amorphous Al-La-Si-O (cation ratio Al:La:Si = 84:8:8)
functional: r2SCAN+rVV10
remark: a learned potential made the glass
mass per unit volume: 3.47 g/cc

amorphous Co-Ni-Ta (19 at.% Ni and 11 at.% Ta, balance Co)
functional: r²SCAN
remark: a learned potential made the glass
density (d): 10.318 g/cc
average coordination number: 12.475
mean bond distance: 2.546 Å
formation energy per atom (E_form): 0.064 eV per atom